| Formula | Symmetry | System | Functional | Remark | Result |
|---|---|---|---|---|---|
| decomposition of SiH3CH3* to CH3* + SiH3* on t-WSi2(112) with Si termination and a precoverage of 16.9 F/nm² | - | 1.24 nm² cell | harmonic transition-state theory on RPBE//rev-vdW-DF2 | the layer has a lower arrangement that the search missed; the barrier may be too high, as the path starts above the reactants' lowest state; the surface itself rearranges; counts from the reactant's rearranged layer; the top may be too high, as its layer is in a higher form than the reactant's; may include a further rebuilding of the surface; only an estimate, as no saddle converged | log10 of the reaction probability per collision from the gas (300 °C, if the layer doesn't block it) -66.2 |
| beta-Ga2O3 | C2/m | Be on Ga's site next to Ti on Ga's site, charge 0, on the Ga site with 4 O at 1.84 to 1.87 Å and the Ga site with 6 O at 1.94 to 2.08 Å | r²SCAN | - | Bader charge of O (one atom 0.9 Å from the defect's centre) -1.24 e; Bader charge of O (one atom 2.0 Å from the defect's centre) -1.41 e; Bader charge of O (mean over 2 atoms 2.4 Å from the defect's centre) -1.25 e; Bader charge of Ga (one atom 2.6 Å from the defect's centre) 1.91 e; Bader charge of Ga (one atom 2.8 Å from the defect's centre) 1.99 e; Bader charge of O (one atom 2.8 Å from the defect's centre) -1.41 e |